DFT results

reaction Ru(Me-amd)2(CO)2* → Ru(Me-amd)2(CO)* + CO* on Ru(0001) precovered with 12.6 Si per nm², 1.59 nm² cell, Me-amd: N,N'-dimethylacetamidinate by r2SCAN+rVV10//rev-vdW-DF2 (remark: the same calculation in rev-vdW-DF2 missed its lab check on clean surfaces' barriers; the layer has a lower arrangement that the search missed; the surface itself rearranges; the layer rearranges into a lower form than its reference; the search may have missed a lower arrangement of the layer; DFT didn't follow the whole path; it binds differently on the clean surface) -> energy of the transition state less that on the clean surface, both relative to the gas 3.02 eV
MoO$_2$F$_2$* + H* → MoO$_2$F* + HF* on Mo(110) predosed to 10.7 H per nm², slab area 1.12 × 10⁻¹⁴ cm² per cell by r2SCAN+rVV10//rev-vdW-DF2 (remark: the same calculation in rev-vdW-DF2 missed its lab check on clean surfaces' barriers; the barrier may be too high, as the path starts above the reactants' lowest state; only an estimate, as no saddle converged; the clean surface's value is doubtful) -> energy of the transition state less that on the clean surface, both relative to the gas 0.53 eV
ALD surface step RhCl(PF3)2* + Si* → Rh(PF3)2* + SiCl* on Rh(111) with 10.2 nm⁻² of preadsorbed Si, lateral cell area: 1.57 nm² by r2SCAN+rVV10//rev-vdW-DF2 (remark: the same calculation in rev-vdW-DF2 missed its lab check on clean surfaces' barriers; the clean surface's value is doubtful; the barrier may be too low, as DFT didn't follow the whole path; the slab's lower magnetic state isn't used; the clean surface's cell may differ in width) -> energy of the transition state less that on the clean surface, both relative to the gas 0.66 eV